RbCrO₃Cl (space group P2₁/c) / r²SCAN / max. polar LO freq. 1045 1/cm
V₂O₅ (space group Cc) / r²SCAN / max. polar LO freq. 1082 1/cm
Na₂CdGe₂S₆ (space group Cc) / r²SCAN / max. polar LO freq. 448 1/cm
Cs2SiAs2 (space group Ibam) / r2SCAN and r2SCAN+rVV10 / max. polar LO freq. 395 1/cm
cubic perovskite CsCdF3 (space group Pm-3m) / r²SCAN / max. polar LO freq. 429 1/cm
Li₄Ca₂MgSi₂N₆ (space group C2/m) / r²SCAN / max. polar LO freq. 932 1/cm
MgZnSe2 (space group Pmn21) / r2SCAN and r2SCAN+rVV10 / max. polar LO freq. 338 1/cm
KTeOF₃ (space group P4₂/n) / r²SCAN / max. polar LO freq. 708 1/cm
BaNbSbO6 (space group P-31c) / r²SCAN / max. polar LO freq. 701 1/cm
PaOBr₃ (space group C2/m) / r2SCAN and r2SCAN+rVV10 / max. polar LO freq. 538 1/cm
ZnInON (space group Pmc2₁) / r²SCAN / max. polar LO freq. 667 1/cm
BaLaBS₄ (space group P2₁/m) / r²SCAN / max. polar LO freq. 652 1/cm
Ba₂CdTe₃ (space group Pnma) / r2SCAN and r2SCAN+rVV10 / max. polar LO freq. 162 1/cm
Fe(H₂PO₂)₃ (space group R-3) / r2SCAN+rVV10 and HSE06 / max. polar LO freq. 2508 1/cm
ScSbO3 (space group R3m) / r²SCAN / max. polar LO freq. 705 1/cm
GeNb₂O₆ (space group R3) / r²SCAN / max. polar LO freq. 959 1/cm